## CaMg2Bi2 (space group P-3m1), O_Bi
hybrid DFT (HSE06) results
ε(1+/0) − Ev: 0.57 eV
Ec − ε(1+/0): 0.54 eV
ε(0/1−) − Ev: 0.81 eV
Ec − ε(0/1−): 0.31 eV